DFT results

Task: estimate the DFT-r2SCAN result for CaPtZnGa2 (No. 44).
Answer: spectral width of the indefinite-permittivity range 0.00 eV and average imaginary part of the interband relative permittivity (800–2500 nm) 29